Pt3TeSSe4, sheet by rev-vdW-DF2 => mixing energy relative to isostructural Pt₃S₂Se₄ and Pt₃Te₂Se₄ sheets 13.30 meV atom⁻¹